MgLaIrGe2 [F222] (F222 order) was studied in r2SCAN, where its mass per unit volume equals 8.347 g/cc, its average nearest-neighbor distance ⟨dNN⟩ equals 2.657 Å, its lattice parameter a equals 5.980 Å, its lattice parameter b equals 11.04 Å and its c lattice constant equals 18.11 Å.
Bi5SbS4Te5 [P3m1, trigonal] was studied in SG4, where its calculated VBM–CBM gap equals 0.17 eV.
δ-Pd2Al3 (uniaxial strain ∥ [1-100]: -1%) was studied in MEAM (force field), where its V/N equals 14.8 Å³ per atom.
PbSnTe2 [P-1, triclinic] (atomic ordering with C2/m symmetry) was studied in rev-vdW-DF2, where its total energy with respect to the Amm2-ordered phase equals 0.919 meV per atom.
Within HSE06, MnFeAu4Pd3 [P-1] (P-1 order with 100% unlike pairs) is found to have a calculated VBM–CBM gap of 0.00 eV.
Ga2TeSe4 [C2/m] was studied in PET-OMAD-S+D3(BJ) (machine-learned potential), where its formation energy per atom equals -0.39 eV atom⁻¹.
AuNCO [Pm, monoclinic] was studied in rev-vdW-DF2, where its extinction coefficient at 193 nm equals 1.596.
Within PBEsol, L10 VIr is found to have a stiffness matrix element C13 of 233.5 GPa, a stiffness matrix element C33 of 442.0 GPa, a stiffness matrix element C44 of 166.4 GPa, a Hill-averaged Poisson ratio of 0.304, a speed of sound (longitudinal, polycrystalline) of 5.676 km/s and a speed of sound (shear waves, polycrystal) of 3.013 km/s.
Within PBEsol, Cu4InGaAl2S8 [Amm2] (+1% uniaxial strain along [100]) is found to have a V/N of 19.0 Å³ per atom.
Cd2Al3GaSe8 [C2] was studied in r2SCAN, where its directionally averaged hole effective mass (harmonic mean) equals 0.486 m_0.
Within MACE-MPA-0 (machine-learned potential), Ca3Ti2O7 [Imm2, orthorhombic] is found to have a formation energy per atom of -3.23 eV atom⁻¹. Experimentally, Ca3Ti2O7 (Cmc21) has a formation enthalpy of -3950.5 kJ/mol, or -3.412 eV/atom (298 K).
Within EV93, C16H8N2 [P-1, triclinic] (under 2 GPa) is found to have a directionally averaged hole effective mass (harmonic mean) of 2.547 m_0.
NaLi2MoF6 [R-3, rhombohedral] was studied in DSH, where its calculated VBM–CBM gap equals 8.36 eV.
Within r2SCAN, MnCoZn4 [Immm, orthorhombic] is found to have a mass per unit volume of 7.837 g/cc, an average nearest-neighbor distance ⟨dNN⟩ of 2.477 Å, a lattice parameter a of 4.209 Å, a lattice parameter b of 5.245 Å, a c lattice constant of 7.206 Å and an average distance from the Co site to its 14 nearest neighbors of 2.729 Å.
La2Ti2O5Se2 [I4/mmm] was studied in PBEsol, where its 50th-percentile optical transition energy equals 4.718 eV.
Y3NbO7 [Cmcm, orthorhombic] (+0.8% (001) biaxial strain) was studied in HSE06 (remark: doubtful), where its electron effective mass m* equals 1.44 m_0.